{"formula": "initially clean a-HfO2 after O → 2 Br exchange at 2.5 O sites per nm²", "case": "1.20 nm² cell", "xc": "r2SCAN+rVV10", "remark": "a rebuilt layer, which a real surface needn't reach; one patch of a glass that a learned potential made", "change in the vacuum level from the unmodified surface, with potentials aligned deep in the slab [eV]": 0.39}
{"formula": "H-saturated Si(111) (one H bonded to each top Si atom) after 5.2 HF per nm² have been adsorbed", "case": "1.15 nm² cell", "xc": "rev-vdW-DF2//r2SCAN+rVV10", "remark": "a rebuilt layer, which a real surface needn't reach; r2SCAN+rVV10 missed its lab check on level shifts", "change in the vacuum level from the unmodified surface, with potentials aligned deep in the slab [eV]": 0.79}